{"compound": "RaCoO2", "space_group": "Cmcm", "method": "DFT (r2SCAN)", "enthalpy of formation [eV per atom]": -1.96}
{"compound": "Ni9U2Nd", "space_group": "R-3m", "method": "DFT (r2SCAN)", "enthalpy of formation [eV per atom]": -0.26}
{"compound": "ZnSr35Ba18O54", "space_group": "P1", "method": "DFT (r2SCAN)", "enthalpy of formation [eV per atom]": -2.85}
{"compound": "anti-CdI2-type tantalum hemicarbide", "observed": "formation enthalpy = -51 kcal/mol (298 K)", "method": "r2SCAN+rVV10", "enthalpy of formation [eV per atom]": -0.72}